Crystal & System & Functional & Remark & Vertical level above valence band of amorphous Si3N4 (charge 0 to -1) [eV] & Relaxation energy after the vertical transition (charge 0 to -1) [eV] & Vertical level above valence band of amorphous Si3N4 (charge -1 to 0) [eV] & Relaxation energy after the vertical transition (charge -1 to 0) [eV] & Mass-weighted displacement ΔQ between the charge states (0/-1) [amu^½ Å] \\
\hline
Si dangling bond (backed by three N) near the interface of SiO2 on Si3N4 (model 2) & 2.3 Å into the a-Si$_{3}$N$_{4}$ from interface 1 & HSE06 & one site in one model; this method missed its lab check & 4.07 & 1.38 & 1.29 & 1.40 & 2.5 \\